DFT results

BeCd5S2Te4 (P3m1) was studied in hybrid DFT (HSE06), where its formation energy per atom equals -0.58 eV/atom. PbSn2Se2Te (Cmc21) was studied in DFT-PBEsol, where its reciprocal of the direction-averaged inverse hole effective mass equals 0.537 m0. Nb3Ru4In (R-3m) was studied in HSE03, where its calculated bandgap energy equals 0.00 eV. Within HSE03, La3Ru2Si3 (C2/m) (lattice parameters set to La3Ru2Ge3 values) is found to have a calculated bandgap energy of 0.00 eV.